First-principles data

low-density non-crystalline InGaZnO4 (mass density 4.75 g/cm³), O atom (bonded to 2 Ga and 1 Zn at 1.83 to 1.99 Å), defect-free, quenched sample 3 by HSE06 on r²SCAN geometries (remark: such values missed their lab check; a learned potential made the glass) -> ¹⁷O C_Q 5.41 MHz